First-principles data

Within DFT (LDA), tetragonal BeTe in P4_2/mnm, #136 (remark: doubtful: it includes the strain energy of another functional's geometry) is found to have an energy relative to wurtzite of 71.11 meV per atom.